| Crystal | Symmetry | System | Functional | Remark | Result |
|---|---|---|---|---|---|
| Y₆Ga₂Al | P6̄2m, hexagonal | - | r2SCAN meta-GGA | - | density of states within about 0.2 eV of the Fermi level 1.266 states/eV per atom |
| VMn₂Al₅ (100) surface | I4/mmm, tetragonal | thickness t = 5.7 Å | r2SCAN meta-GGA | doubtful | density of states within about 0.2 eV of the Fermi level 0.515 states/eV per atom; spin polarisation near the Fermi level -16.31 %; largest spin moment on one atom 3.499 μB |
| HfZr₃VN₅ (110) surface | I4mm, tetragonal | thickness t = 4.5 Å | HSE06 hybrid DFT | not the ground state | density of states within about 0.2 eV of the Fermi level 0.302 states/eV per atom; spin polarisation near the Fermi level -12.79 %; largest spin moment on one atom 2.016 μB |
| PdNi₂ (101̄0) surface | P3̄m1, trigonal | thickness t = 9.0 Å | r²SCAN+rVV10 | - | density of states within about 0.2 eV of the Fermi level 0.910 states/eV per atom; spin polarisation near the Fermi level -63.94 %; largest spin moment on one atom 1.128 μB |